Within r²SCAN, a (010) film of IrNiO4 (about 12 Å thick ({110} on the underlying tetragonal axes), with S for the outermost O) (remark: doubtful) is found to have an E_vac − EF of 5.70 eV.
Within optB88-vdW, a MgScIr2Ga2(11-20) slab (P-3m1) (8.7 Å thin film) is found to have an E_vac − EF of 4.21 eV.
Within HSE, a Sc5Au4In(110) slab (P4/mmm) (9.5 Å thin film) is found to have an E_vac − EF of 3.84 eV.
Within optB88-vdW, a Zr3Pd2Al(101) slab (P4/mmm) (11.7 Å thin film) is found to have an E_vac − EF of 3.73 eV.